Simulation summary

A Ga atom (neighbours O at 1.89, 1.92, 1.98, 2.00 and 2.01 Å; nearest metal Ga at 2.93 Å; 3.21 Å from the defect) at interstitial H (charge +1; as a hydroxyl; nearest metals Ga at 2.4 Å, Ga at 2.5 Å, Ga at 2.6 Å, Ga at 2.7 Å and Ga at 3.2 Å) in amorphous Ga<sub>2</sub>O<sub>3</sub> was studied in LAK ΔSCF on r2SCAN geometries (remark: not checked against measurements; a learned potential made the glass; without the cell's charged background, about 0.2 eV higher per unit of positive charge), where its Ga 2p binding energy relative to the average for gallium in the defect-free film equals 0.22 eV.
A Ga atom (with a share of the trapped electrons; neighbours O at 1.96, 1.97 and 1.97 Å; nearest metal Zn at 2.66 Å; 1.22 Å from the defect) at an O vacancy (charge 0; the missing O was bonded to 2 Ga and 2 Zn; nearest metals Ga at 1.2 Å, Zn at 1.8 Å, Zn at 1.9 Å, Ga at 2.6 Å and Ga at 2.9 Å) in low-density amorphous InGaZnO<sub>4</sub> (5.53 g/cm³) was studied in HSE06 ΔSCF on r2SCAN geometries (remark: not checked against measurements; a learned potential made the glass), where its Ga 2p binding energy relative to the average for gallium in the defect-free film equals 0.25 eV.